Simulation summary

With WC, we obtain for rhombohedral Na3Li2F5 in R-3m (remark: doubtful) a directional harmonic mean hole mass ⟨1/m_h*⟩⁻¹ of 3.074 m0.
With PBE+U, we obtain for triclinic Gd3Co2Sn7 in P-1 a formation energy from the elements of -0.45 eV per atom.
Calculations on rhombohedral cesium monoxide (Cs2O) in R-3m (+1.5% uniaxial strain along [1-100]) with DFT (PBE) (remark: doubtful) yield an ε(0) of 12.2.
Calculations on Be3MnCoZn3 in P-4m2 (+4.5% shear strain between [110] and [001]) with r2SCAN meta-GGA yield a near-Fermi-level density of states (DOS, window half-width ≈ 0.2 eV) of 0.402 states/eV per atom, a spin polarisation in the vicinity of the Fermi level of -18.90 % and a maximum spin magnetic moment on a single atom of 2.999 Bohr magnetons.